r²SCAN gives tetragonal Mo$_{2}$W$_{5}$Ta$_{5}$ in P4/mmm a net moment of 0.0 μB/atom. r²SCAN predicts that orthorhombic TaGe in Cmcm has an energy of formation of -0.1 eV/atom. BEEF-vdW, on RPBE's structures gives the (001) surface of Zr4BN in P2/m an adsorption energy of H by BEEF-vdW of -1.31 eV, an adsorption energy of OH by BEEF-vdW of -2.87 eV and an adsorption energy of H less that of OH by BEEF-vdW of 1.56 eV. r²SCAN predicts that cubic Pb$_{7}$Rh$_{3}$ in Im$\bar{3}$m has a volume of 24 Å³/atom.